1. PaBiRa2O6 (space group R-3): HSE06 hybrid DFT net magnetization 0.00 μB/atom
2. Bi2PdNaCs (space group Cmcm): HSE06 hybrid DFT calculated bandgap 0.69 eV
3. Mn4YBaP4 (space group P4/mmm): r2SCAN meta-GGA calculated bandgap 0.00 eV
4. LaK6Sb3 (space group Cmc2_1): r²SCAN+rVV10 heat of formation -0.70 eV per atom
5. BeBa3Se4 (space group I-43m): HSE06 hybrid DFT calculated bandgap 2.81 eV
6. BiNaK2O4 (space group P2/c): r2SCAN meta-GGA heat of formation -1.47 eV per atom
7. KNaFe2Se4 (space group I-4): r²SCAN+rVV10 net magnetization 0.00 μB/atom
8. Cs7FeO2 (space group P3): r2SCAN meta-GGA heat of formation -0.68 eV per atom